First-principles data

Compound  Case  Functional  Remark  Quadrupole coupling C_Q of ¹⁷O [MHz]  Field-gradient asymmetry η
low-density amorphous InGaZnO4 (4.75 g/cm³)  O atom (bonded to 1 In and 2 Zn; 3.42 Å from the defect) at interstitial H (charge +1; as a hydroxyl; nearest metals Zn at 2.4 Å, In at 2.5 Å, Zn at 2.6 Å, Ga at 3.3 Å and Ga at 3.7 Å)  r2SCAN meta-GGA  such values missed their lab check; a learned potential made the glass  5.75  0.88